First-principles data

gallium mononitride, pair made of a gallium monovacancy and calcium incorporated on the gallium sublattice (V_Ga–Ca_Ga), total spin moment of 2 μB in the +2 charge state and 1 μB in the +1 charge state by r²SCAN (remark: the same atoms are lower as another defect; one charge would lose its carrier to a band) -> mass-weighted displacement ΔQ between the charge states (+2/+1) 1.88 amu^½ Å, largest displacement of an atom between the charge states (+2/+1) 0.19 Å
polar orthorhombic hafnium dioxide in No. 29, carbon incorporated on the oxygen sublattice (C_O), O site with Hf coordination number 4 and average bond distance 2.18 Å, supercell moment 1 μB for charge +5, 0 μB for charge +4 by DD-r2SCAN (remark: it has rearranged away from the named sites; one charge is never the lowest (negative U); an unsure charge correction; a lower structure may be missing) -> mass-weighted displacement ΔQ between the charge states (+5/+4) 2.54 amu^½ Å, largest displacement of an atom between the charge states (+5/+4) 0.21 Å
3C-SiC in F-43m, interstitial C, net spin 0 μB at charge +2 and 1 μB at charge +1 by HISS -> mass-weighted displacement ΔQ between the charge states (+2/+1) 1.09 amu^½ Å, largest displacement of an atom between the charge states (+2/+1) 0.08 Å
aluminium nitride, tungsten incorporated on the aluminum sublattice (W_Al), total spin moment of 1 μB in the +2 charge state and 2 μB in the +1 charge state by DD-r2SCAN -> mass-weighted displacement ΔQ between the charge states (+2/+1) 1.43 amu^½ Å, largest displacement of an atom between the charge states (+2/+1) 0.09 Å
near-interfacial O_i defect in an a-Al₂O₃/a-InGaZn₄O₇ stack, 6.7 Å into amorphous InGaZn₄O₇ from interface 1, bonded to 2 O at charge +2 and to 1 Ga + 1 In + 2 Zn at charge -2 by HSE06 (remark: one site in one model; the glass itself may hold the carrier; this method missed its lab check; includes rebonding) -> mass-weighted displacement ΔQ between the charge states (0/-2) 19.4 amu^½ Å
elemental silicon, pair made of sulfur at a substitutional site and gold at a substitutional site (S_Si–Au_Si), total spin moment of 1 μB in the 0 charge state and 0 μB in the -1 charge state by DD-r2SCAN -> mass-weighted displacement ΔQ between the charge states (0/-1) 2.16 amu^½ Å, largest displacement of an atom between the charge states (0/-1) 0.11 Å
corundum (aluminium oxide), rhenium incorporated on the aluminum sublattice (Re_Al), total spin moment of 1 μB in the +3 charge state and 2 μB in the +2 charge state by HSE06 -> mass-weighted displacement ΔQ between the charge states (+3/+2) 1.13 amu^½ Å, largest displacement of an atom between the charge states (+3/+2) 0.12 Å
hafnium zirconate in No. 7, pair made of a hydrogen interstitial and an oxygen monovacancy (Hᵢ–V_O), on the O sublattice with 2 Hf and 1 Zr neighbours, average bond length 2.11 Å, total magnetization 0 μB for q = +3 and 1 μB for q = +2 by r²SCAN (remark: one charge is never the lowest (negative U); the pair isn't bound at some charges) -> mass-weighted displacement ΔQ between the charge states (+3/+2) 3.53 amu^½ Å, largest displacement of an atom between the charge states (+3/+2) 0.23 Å
CuAu-I ordered GaInAs₂, gold incorporated on the gallium sublattice (Au_Ga), total spin moment of 0 μB in the 0 charge state and 1 μB in the -1 charge state by HSE06 (remark: the spin is unsure) -> mass-weighted displacement ΔQ between the charge states (0/-1) 2.11 amu^½ Å, largest displacement of an atom between the charge states (0/-1) 0.07 Å
anatase (titanium(IV) oxide), nitrogen incorporated on the oxygen sublattice (N_O), total spin moment of 1 μB in the 0 charge state and 0 μB in the -1 charge state by HISS (remark: one charge is never the lowest (negative U)) -> mass-weighted displacement ΔQ between the charge states (0/-1) 1.71 amu^½ Å, largest displacement of an atom between the charge states (0/-1) 0.13 Å
Ga on Hf's site near the interface of amorphous HfO2 on amorphous In3GaZn2O8, 5.8 Å into the amorphous HfO2 from interface 2, at a site bonded to 6 O by HSE06 (remark: one site in one model; involves a charge at which the stack's own anions bond to each other; this method missed its lab check; includes rebonding) -> mass-weighted displacement ΔQ between the charge states (+1/-1) 9.9 amu^½ Å
β-gallia in No. 12, pair made of an oxygen monovacancy and aluminum incorporated on the gallium sublattice (V_O–Al_Ga), O site with 3 Ga neighbours at a mean 1.91 Å and Ga site with 6 O neighbours at a mean 2.00 Å, magnetic moment 1 μ_B at q = +1 and 0 μ_B at q = 0, metastable configuration at q = 0 by HISS (remark: one charge is never the lowest (negative U); the pair isn't bound at some charges) -> mass-weighted displacement ΔQ between the charge states (+1/0) 6.57 amu^½ Å, largest displacement of an atom between the charge states (+1/0) 0.70 Å
zinc monoselenide, lead incorporated on the zinc sublattice (Pb_Zn), total spin moment of 1 μB in the +1 charge state and 0 μB in the 0 charge state by HSE06 -> mass-weighted displacement ΔQ between the charge states (+1/0) 2.34 amu^½ Å, largest displacement of an atom between the charge states (+1/0) 0.11 Å
indium gallium zinc oxide in No. 10, pair made of an indium monovacancy and a gallium-on-zinc antisite (V_In–Ga_Zn), cations ordered, In site, first shell of 6 O with mean distance 2.19 Å, m_tot = 2 μB at q = +2 and 1 μB at q = +1 by HISS (remark: the same atoms are lower as another defect) -> mass-weighted displacement ΔQ between the charge states (+2/+1) 3.09 amu^½ Å, largest displacement of an atom between the charge states (+2/+1) 0.21 Å
β-trisilicon tetranitride, pair made of a nitrogen monovacancy and carbon incorporated on the silicon sublattice (V_N–C_Si), N site, CN = 3 (Si), d_avg = 1.74 Å, M = 1 μB (q = -2), 0 μB (q = -3), metastable at q = -3 by r²SCAN (remark: the same atoms are lower as another defect) -> mass-weighted displacement ΔQ between the charge states (-2/-3) 1.52 amu^½ Å, largest displacement of an atom between the charge states (-2/-3) 0.22 Å
zinc monoxide, copper incorporated on the zinc sublattice (Cu_Zn), total spin moment of 2 μB in the +1 charge state and 1 μB in the 0 charge state by HISS -> mass-weighted displacement ΔQ between the charge states (+1/0) 1.64 amu^½ Å, largest displacement of an atom between the charge states (+1/0) 0.14 Å
alpha-quartz SiO2 in P3221, Zr on Si's site next to interstitial Li, net spin 0 μB at charge +1 and 1 μB at charge 0 by HSE06 -> mass-weighted displacement ΔQ between the charge states (+1/0) 2.99 amu^½ Å, largest displacement of an atom between the charge states (+1/0) 0.26 Å
monoclinic ZrO2 in P21/c, C on O's site, on the O site with 3 Zr neighbours at a mean 2.09 Å, net spin 1 μB at charge +5 and 0 μB at charge +4, in a metastable form at charge +4 by HSE06 (remark: it has rearranged away from the named sites; one charge is never the lowest (negative U)) -> mass-weighted displacement ΔQ between the charge states (+5/+4) 2.94 amu^½ Å, largest displacement of an atom between the charge states (+5/+4) 0.27 Å
magnesium monoxide, iron incorporated on the magnesium sublattice (Fe_Mg), total spin moment of 4 μB in the 0 charge state and 3 μB in the -1 charge state by HSE06 -> mass-weighted displacement ΔQ between the charge states (0/-1) 1.19 amu^½ Å, largest displacement of an atom between the charge states (0/-1) 0.13 Å
hexagonal lanthanum(III) oxide in No. 164, carbon incorporated on the lanthanum sublattice (C_La), total spin moment of 0 μB in the +1 charge state and 1 μB in the 0 charge state by HSE06 (remark: one charge is never the lowest (negative U)) -> mass-weighted displacement ΔQ between the charge states (+1/0) 3.48 amu^½ Å, largest displacement of an atom between the charge states (+1/0) 0.19 Å
tungstenite (tungsten(IV) sulfide) in No. 194, carbon incorporated on the sulfur sublattice (C_S), total spin moment of 1 μB in the -1 charge state and 0 μB in the -2 charge state by HISS (remark: an unsure charge correction) -> mass-weighted displacement ΔQ between the charge states (-1/-2) 1.60 amu^½ Å, largest displacement of an atom between the charge states (-1/-2) 0.06 Å
wurtzite beryllium monoxide, oxygen monovacancy (V_O), total spin moment of 1 μB in the -1 charge state and 0 μB in the -2 charge state by HISS (remark: one charge is never the lowest (negative U)) -> mass-weighted displacement ΔQ between the charge states (-1/-2) 3.47 amu^½ Å, largest displacement of an atom between the charge states (-1/-2) 0.58 Å
O vacancy in the near-interface region of amorphous Al₂O₃ on a single WSe₂ layer, d = 4.3 Å from interface 2 into a-Al₂O₃, local coordination 3 × Al by HSE06+D3(BJ) (remark: one site in one model; one charge is only metastable; the glass itself may hold the carrier; includes a wider rearrangement of the stack; the defect moves or rebonds away from this site; not converged with the cell's size; a lower structure may be missing; this method missed its lab check; includes rebonding) -> mass-weighted displacement ΔQ between the charge states (+2/0) 10.4 amu^½ Å
sphalerite (zinc(II) sulfide), zinc monovacancy (V_Zn), total spin moment of 0 μB in the 0 charge state and 1 μB in the -1 charge state by HISS (remark: one charge is never the lowest (negative U)) -> mass-weighted displacement ΔQ between the charge states (0/-1) 10.40 amu^½ Å, largest displacement of an atom between the charge states (0/-1) 1.03 Å
a Ge vacancy near the interface of SiO2 on Si0.75Ge0.25(001) strained to Si, 2.1 Å into the Si0.75Ge0.25 from interface 1, at a site bonded to 1 Ge + 3 Si by HSE06 (remark: one site in one model; the defect moves or rebonds away from this site; includes a wider rearrangement of the stack; its rebonding leaves an atom further out short of a bond; this method missed its lab check) -> mass-weighted displacement ΔQ between the charge states (0/-1) 3.3 amu^½ Å
carbon in No. 227, cadmium at a substitutional site (Cd_C), total spin moment of 3 μB in the +1 charge state and 2 μB in the 0 charge state by HISS -> mass-weighted displacement ΔQ between the charge states (+1/0) 0.60 amu^½ Å, largest displacement of an atom between the charge states (+1/0) 0.04 Å
indium monophosphide, technetium incorporated on the indium sublattice (Tc_In), total spin moment of 1 μB in the +1 charge state and 0 μB in the 0 charge state by DD-r2SCAN -> mass-weighted displacement ΔQ between the charge states (+1/0) 1.34 amu^½ Å, largest displacement of an atom between the charge states (+1/0) 0.04 Å
zircon (ZrSiO₄), silicon monovacancy (V_Si), total spin moment of 1 μB in the -3 charge state and 0 μB in the -4 charge state by DD-r2SCAN (remark: one charge is never the lowest (negative U)) -> mass-weighted displacement ΔQ between the charge states (-3/-4) 3.24 amu^½ Å, largest displacement of an atom between the charge states (-3/-4) 0.23 Å
cubic yttrium(III) oxide in No. 206, zinc incorporated on the yttrium sublattice (Zn_Y), Y site with O coordination number 6 and average bond distance 2.28 Å, supercell moment 1 μB for charge 0, 0 μB for charge -1 by r²SCAN (remark: the same atoms are lower as another defect) -> mass-weighted displacement ΔQ between the charge states (0/-1) 1.98 amu^½ Å, largest displacement of an atom between the charge states (0/-1) 0.11 Å
disilicon dinitride oxide in No. 36, carbon incorporated on the nitrogen sublattice (C_N), total spin moment of 1 μB in the 0 charge state and 0 μB in the -1 charge state by DD-r2SCAN -> mass-weighted displacement ΔQ between the charge states (0/-1) 1.15 amu^½ Å, largest displacement of an atom between the charge states (0/-1) 0.11 Å
near-interfacial O_i defect in an a-Al₂O₃/a-In₃GaZn₂O₈ stack, z = 1.5 Å into a-Al₂O₃ (z = 0 at interface 2), nearest bonded atoms 2 O at q = +2, 2 Al and 1 Ga at q = -2 by HSE06 (remark: one site in one model; the defect moves or rebonds away from this site; its depth differs with its charge; this method missed its lab check; includes rebonding) -> mass-weighted displacement ΔQ between the charge states (0/-2) 17.6 amu^½ Å
cubic Sc2O3 in Ia-3, vacancy of Sc, on the Sc site with 6 O neighbours at a mean 2.12 Å, net spin 0 μB at charge +1 and 1 μB at charge 0 by DD-r2SCAN (remark: the spin is unsure; may be a broken-symmetry spin state) -> mass-weighted displacement ΔQ between the charge states (+1/0) 2.07 amu^½ Å, largest displacement of an atom between the charge states (+1/0) 0.18 Å